Computed values

TiCl2 [R3m, No. 160] by rev-vdW-DF2 -> nearest-neighbor Cl-Cl distance 3.165 Å, nearest Cl–Ti separation 2.456 Å, nearest-neighbor Ti-Ti distance 3.253 Å